Simulation summary

When ScGaO3 [Cm] is calculated with PBEsol, the calculated minimum direct band gap is 2.911 eV. We ran EAM (force field) on TaW$_{2}$ [Fmmm, No. 69] (+0.75% uniaxial deformation along [010]) and found that its strain energy is 0.950 meV per atom and its uniaxial stress σ (positive in tension) is 2.476 GPa.